Simulation summary

At the detailed balance with unit sticking on rev-vdW-DF2 level, Co(iPr-amd)2 adsorbed on Co(0001) (iPr-amd: N,N'-diisopropylacetamidinate) (remark: this method missed its lab check on binding energies) shows a log10 of the desorption rate constant in s⁻¹ (200 °C) of -10.8, a log10 of the desorption rate constant in s⁻¹ (300 °C) of -5.1 and a log10 of the desorption rate constant in s⁻¹ (400 °C) of -1.2.
According to PBEsol on HSE06 geometries, a defect pair of substitutional In and Fe in an interstitial position in diamond cubic silicon (charge +1, spin 2, about Cs symmetry, nucleus: Si with 3 Si at 2.34 to 2.38 Å, 1 Fe at 2.41 Å and 1 In at 2.65 Å, 2.41 Å from the atom with the most spin, mean of 2 alike) (remark: another electronic state than HSE06's; not a gapped ground state in this method; the isotropic part lacks core polarization) has an isotropic ²⁹Si hyperfine coupling a of -0.94 MHz and an axial ²⁹Si hyperfine coupling b (A∥ = a + 2b) of -3.10 MHz.
At the LAK + Boltzmann transport with a constant relaxation time level, hafnium silicon selenide (HfSiSe) (P4/nmm) (relaxed using the r2SCAN functional) (remark: the same calculation in r2SCAN missed its lab check on Hall coefficients for a constant mean free path; so anisotropic that a polycrystal's value can lie far from the mean) shows an ordinary weak-field Hall coefficient at 295 K (negative if electron-like) (field along a) of -12.3 ×10⁻¹⁰ m³/C, an ordinary weak-field Hall coefficient at 295 K (negative if electron-like) (field along c) of 3.23 ×10⁻¹⁰ m³/C and an ordinary weak-field Hall coefficient at 295 K (negative if electron-like) (averaged over directions) of -7.12 ×10⁻¹⁰ m³/C.
According to r2SCAN-D4//ωB97X-D3(BJ), the gas-phase dissociative electron attachment e⁻ + Ag(O2CH) → Ag⁻ + O2CH (remark: not checked against measurements) has a thermochemical threshold energy at 0 K of 1.63 eV.
At the LDA on r2SCAN+rVV10 geometries level, a shorted FeCAP made of (001)-oriented Pca21 ZrO2 and W(110) electrodes (6 cation layers thick, bcc W strained to match the film, single domain with abrupt interfaces, polarization relative to cubic fluorite) (remark: the same calculation in HSE06 missed its lab check; the film is so thin that its interfaces distort its middle) shows an electron barrier (interface that the polarization points away from) of 1.28 eV, an electron barrier (interface that the polarization points toward) of 1.41 eV, a hole barrier (interface that the polarization points away from) of 2.57 eV and a hole barrier (interface that the polarization points toward) of 2.44 eV.
At the rev-vdW-DF2 level, SiClOH adspecies on the Si termination of Mo3Si(110) (remark: this method missed its lab check) shows a formation energy (against H2O(g), SiH4(g), HCl(g) and H2(g)) of -2.51 eV.
At the B2GP-PLYP-D3(BJ)//ωB97X-D3(BJ) level, gaseous BBr3(OMe2) (name: tribromo(dimethyl ether)boron) (remark: not checked against measurements) shows a vertical ionization energy of 9.40 eV, an adiabatic ionization energy of 8.98 eV, an adiabatic electron affinity (the anion is in loosely held pieces) of 2.03 eV and an anion vertical detachment energy (the anion is in loosely held pieces) of 5.13 eV.
According to r2SCAN, Mg on Si's site next to interstitial H in beta-Si3N4 (P63/m) (charge -1, C1 symmetry, local vibrational mode: the 3rd highest of 3 found about its light atoms, mostly of atoms other than the defect's H, in a phonon gap) (remark: its lab check passed, but had no case like this; further local modes may be missing; may lie within the host's longitudinal optical band) has an isotope shift of the harmonic wavenumber (¹⁵N in place of ¹⁴N at an N 1.04 Å from the defect's H) of -12.3 cm-1.
According to ωB97M-V/SMD//B3LYP-D4 with 12 explicit outer waters, the aqueous [Pt(C3H4N2)(H2O)3]²⁺ ion (square planar, singlet, ligand bound by 1 ring N, protonated at ring N; ligand, in any protonation state: pyrazole) has a total intrinsic atomic orbital charge on the outer waters of 0.61 e.
At the r2SCAN ΔSCF on r2SCAN+rVV10 geometries level, a B atom (bonded to 3 F, and to O of the surface) of intact adsorbed BF3 on TiN(111) with a mixed O/OH termination (O:OH = 2:1) filling all sites of the next N layer (surface coverage 1.08 nm⁻²) (remark: not checked against measurements; an idealized termination) shows a core-level B 1s binding-energy shift (relative to B bonded to 3 F in gaseous BF3, after adding the adsorbate-free surface's work function) of -5.26 eV, an initial-state part of the B 1s shift (relative to B bonded to 3 F in gaseous BF3, after adding the adsorbate-free surface's work function) of -1.99 eV and a final-state (screening) part of the B 1s shift (relative to B bonded to 3 F in gaseous BF3, after adding the adsorbate-free surface's work function) of -3.27 eV.
At the PBEsol level, the band of the N-C stretch of CH3 bonded to N (mixed with the C-C stretch of CH3 bonded to C; skeletal bend at Hf bonded to Ge and three N; the lower in wavenumber of 2 such; 3 modes per cell) at the reacting site after the step Ge-H* + Hf(NEtMe)4 → Ge-Hf(NEtMe)3* + HNEtMe on 2×1-reconstructed (100) face of germanium with one hydrogen atom chemisorbed on every dimer atom (A_cell = 1.3 nm²) (remark: not checked against measurements; the product may have lower forms) shows an infrared intensity (per cell, field normal to the surface) of 15 km/mol.
At the r2SCAN+rVV10//rev-vdW-DF2 level, the dissociation step Al(N(CH3)2)2Cl(ad) → Al(N(CH3)2)2(ad) + Cl(ad) on the Al/Ir-terminated IrAl(110) slab (remark: this method puts whole depositions too far uphill) shows a reaction energy (each species adsorbed separately) of 0.20 eV.
According to r2SCAN+rVV10, the reaction MoCl5 → MoCl4* + Cl* at a full inhibitor layer of aniline (bound by aniline + OH* → C6H6N* + H2O; 3.6 per nm²) on wurtzite-type CoO(0001) surface with a bridging OH coverage of 5.7 nm⁻² (model of the native oxide of Co) (slab cell with a surface area of 1.40 nm²) (remark: its electronic state is in doubt) has a Bader charge of the reacting Co atom at the transition state of 1.22 e, a Bader charge of the reacting O atom at the transition state of -1.20 e, a Bader charge of the reacting Mo atom at the transition state of 1.98 e and a Bader charge of the reacting Cl atom at the transition state of -0.63 e.
According to PBE0-D3(BJ)//ωB97X-D3(BJ), gaseous ZrMe2 (name: dimethylzirconium) (remark: the singlet is spin-contaminated, so the true gap may differ much; a ground state's spin is unsure) has an electronic energy of the singlet relative to the triplet of 0.08 eV.
At the PBEsol level, Cu3 cluster on Ta(110) (lowest-energy structure found, unreacted with the surface) (remark: the same calculation in r2SCAN+rVV10 missed its lab check) shows a binding energy per atom against isolated adatoms (positive if bound) of 0.10 eV, an energy to detach one atom as an isolated adatom of 0.18 eV, an energy per atom relative to the bulk metal of -0.02 eV and a binding energy per atom against free atoms (positive if bound) of 4.09 eV.
According to r2SCAN, substitutional Mg on the Si site in 4H-silicon carbide (P63mc) (at the k site of Si, total magnetic moment 1 μ_B for q = -1 and 0 μ_B for q = -2) (remark: this method missed its lab check) has a transition level above valence band (-1/-2) of 0.88 eV and a transition level below conduction band (-1/-2) of 1.73 eV.
According to r2SCAN+rVV10, monoclinic ZrO2, space group P21/c, doped with barium (3.12% of cation sites) and containing 1.56% compensating oxygen vacancies (coherent with the (001) plane of the polar phase at 0% biaxial strain, in its own most stable orientation, one SQS supercell (Zr31BaO63)) has a mean Born effective charge of Ba of 2.90 e, a mean Born effective charge of Zr of 5.29 e and a mean Born effective charge of O of -2.65 e.
According to optB88-vdW//r2SCAN+rVV10, the reaction O-H* + Mo(NtBu)2(NMe2)2 → O-Mo(NtBu)2(NMe2)* + HNMe2 (Mo(NtBu)2(NMe2)2 = bis(tert-butylimido)bis(dimethylamido)molybdenum) at a full inhibitor layer of bis(dimethylamino)dimethylsilane (bound by SiMe2(NMe2)2 + H* → SiC4H12N* + C2H7N; 1.8 per nm²), less one molecule per cell, on a-Al2O3 slab with 7.2 surface OH per nm² (slab cell with a surface area of 1.11 nm²) (remark: not checked against measurements; one patch of a glass that a learned potential made; the slab has a lower form; the top may be a constrained point on the way into the layer) has a transition-state energy (relative to the separated reactants) of -0.81 eV and a shift of the transition-state energy by the inhibitor (inhibited less uninhibited surface, each at its best site) of 0.47 eV.
According to LAK on r2SCAN geometries, an O atom (bonded to 1 Ga and 2 Zn; 2.52 Å from the defect) at an O vacancy holding two H (charge +2; as one H on metal and a hydroxyl; the missing O was bonded to 2 In and 2 Zn; nearest metals In at 1.9 Å, In at 2.1 Å, Zn at 2.4 Å, Zn at 3.1 Å and Ga at 3.6 Å) in amorphous InGaZnO4 with a low mass density of 5.53 g cm⁻³ (remark: such values missed their lab check; a learned potential made the glass) has a quadrupole coupling C_Q of ¹⁷O of 4.26 MHz.
According to r2SCAN ΔSCF on r2SCAN+rVV10 geometries, a surface Al atom (bonded to 4 N; 1.8 Å below the surface's top heavy atom; one of 12 alike) of AlN(0001) surface with 3/4 of the topmost Al atoms terminated by NH2 and the remaining 1/4 by NH3 (remark: its lab check passed, but had no case like this; the slab has an unscreened polarization field; its calibration, in a metal, may not carry over) has a core-level Al 2p3/2 binding energy (from the vacuum level, calibrated to one measured line) of 77.08 eV.
According to r2SCAN with semicore states, an O atom (bonded to 2 In and 2 Ga at 1.87 to 2.47 Å) in a-InGaZnO (In:Ga:Zn = 4:2:3) (pristine, quenched model 3) (remark: such values missed their lab check; a learned potential made the glass) has a quadrupole coupling C_Q of ¹⁷O of -2.71 MHz.
According to r2SCAN, N bound to the Ni vacancy in nickel monosilicide (NiSi) (Pnma) (N coordinated by 3 Si and 1 Ni) has a Bader charge of N of -2.19 e and a Bader volume of N of 12.6 Å³.
At the r2SCAN + Kubo-Greenwood on PBEsol geometries level, CaSi (amorphous) (liquid-quenched, without atomic vibrations) (remark: this method missed its lab check on glasses; the true value may be far higher, owing to localization; it may even be an insulator; a learned potential made the glass) shows a residual resistivity of 1140 μΩ cm.
At the transition-state theory on ωB97M-V//r2SCAN+rVV10 level, the reaction [C4H11O3Si]* + Ru(tmm)(CO)3 → [C4H11O3Si]Ru(tmm)(CO)2* + CO (Ru(tmm)(CO)3 = tricarbonyl(trimethylenemethane)ruthenium) at a full inhibitor layer of butyltrihydroxysilane (bound by Si(nBu)(OH)3 → SiC4H11O3* + H*; 2.8 per nm²), less one molecule per cell, on methylated amorphous SiO2 (a model of SiOCH), with 2.8 Si-CH3 and 1.4 OH per nm² (1.45 nm² cell, gas at 10 Pa) (remark: not checked against measurements; one patch of a glass that a learned potential made; the slab may have a lower form; with estimated vibrations) shows a log10 of the rate constant of desorption of the gaseous product in s⁻¹ (250 °C) of 13.0.